Computed values

isolated neutral He–La atom pair, lowest electronic state found, relative to the separate atoms
functional: scalar-relativistic ωB97M-V
remark: not checked against measurements
interaction energy (0.1 Å apart): 7565.0 eV
interaction energy (0.125 Å apart): 5244.5 eV
interaction energy (0.15 Å apart): 3844.6 eV
interaction energy (0.2 Å apart): 2281.3 eV
interaction energy (0.25 Å apart): 1447.0 eV
interaction energy (0.3 Å apart): 962.3 eV

the reaction CCHCHCHCO* → CCHCHCHC* + O* on Ni(111)
functional: optB88-vdW//rev-vdW-DF2
remark: the same calculation in rev-vdW-DF2 missed its lab check
activation barrier from the adsorbed reactant: 0.76 eV